1. rhombohedral Sn2Te5 (space group No. 166): vdW-DF-cx D_calc 6.57 g/cm3, DOS(EF) 0.182 per eV per atom
2. monoclinic RuAs4 (space group No. 15): r²SCAN+rVV10 net magnetization 0.00 Bohr magnetons per atom
3. trigonal ThMgAsN (space group No. 156): DFT-r2SCAN V/N 20.7 Å^3/atom
4. trigonal In3AlSe4 (space group No. 156): DFT-r2SCAN formation enthalpy -0.70 eV atom⁻¹